DFT results

Within PBEsol ΔSCF on HSE06 geometries, a Si atom (bonded to 3 C at 1.84 to 1.85 Å; 2.2 Å from the defect's centre; 1.2 Å into the 4H-SiC from the interface at the Si face (0001) of 4H-SiC) at an O vacancy with added F (charge 0; spin moment 1 μB; 1.0 Å into the amorphous SiO2 from the interface at the Si face (0001) of 4H-SiC) in a stack of SiO2 on the polar faces of 4H-SiC (remark: atoms' shifts narrowly missed their lab check; one small model of the interface; the mean of any spin-split line; the frozen core made Si's shifts 12% too large in test molecules) is found to have a core-level Si 2p binding-energy shift (relative to the mean line inside the 4H-SiC without the defect) of -0.05 eV.
Within HSE06 ΔSCF, a Si atom (bonded to 1 O at 1.66 Å, 1 N at 1.70 Å and 2 Si at 2.33 to 2.42 Å; bonded to the added N; 1.1 Å into the Si from the interface) at a regular Si-Si bond with added N (charge -1; 1.0 Å into the Si from the interface) in a stack of SiO2/Si(001) system with nitrogen incorporation (remark: atoms' shifts narrowly missed their lab check; one small model of the interface; the frozen core made Si's shifts 12% too large in test molecules) is found to have a core-level Si 2p binding-energy shift (relative to the same atom without the defect) of -0.18 eV.